{"formula": "one Ar atom on free-standing graphene with a trivacancy", "xc": "transition-state theory on HSE06-D3(BJ) on r²SCAN+rVV10 geometries", "remark": "not checked against measurements; assumes that the spin changes freely; rough, by a factor of ten or more; no tunnelling", "log10 of the through-sheet barrier-crossing rate (s⁻¹ per pore, from the gas phase at 1 bar, 25 °C)": -73.5, "log10 of the through-sheet barrier-crossing rate (s⁻¹ per pore, from the gas phase at 1 bar, 400 °C)": -29.4}
{"formula": "one S atom + pristine monolayer graphene (free-standing)", "xc": "transition-state theory on RPBE-D3(0) on r²SCAN+rVV10 geometries", "remark": "not checked against measurements; bonds of the sheet break open; the atom probably desorbs more easily than it passes; rough, by a factor of ten or more; no tunnelling", "log₁₀ of the rate in s⁻¹ of crossing the membrane's permeation barrier from the landing site (T = 25 °C)": -138.5, "log₁₀ of the rate in s⁻¹ of crossing the membrane's permeation barrier from the landing site (T = 400 °C)": -54.6}
{"formula": "one Se atom on free-standing 1H-MoS2 monolayer containing one O_S substitution in the upper S sublayer", "xc": "transition-state theory on rev-vdW-DF2 on r²SCAN+rVV10 geometries", "remark": "not checked against measurements; bonds of the sheet break open; new bonds form within the sheet; the atom probably desorbs more easily than it passes; rough, by a factor of ten or more; no tunnelling", "log10 of the penetration rate constant in s⁻¹ from the landing site when arriving from above, 25 °C": -103.8, "log10 of the penetration rate constant in s⁻¹ from the landing site when arriving from above, 400 °C": -39.4}
{"formula": "single N2 molecule on a pristine free-standing InSe monolayer", "xc": "transition-state theory on HSE06-D3(BJ) on r²SCAN+rVV10 geometries", "remark": "not checked against measurements; bonds of the sheet break open; rough, by a factor of ten or more; no tunnelling", "log10 of the through-sheet barrier-crossing rate (s⁻¹ per pore, from the gas phase at 1 bar, 25 °C)": -55.2, "log10 of the through-sheet barrier-crossing rate (s⁻¹ per pore, from the gas phase at 1 bar, 400 °C)": -21.3}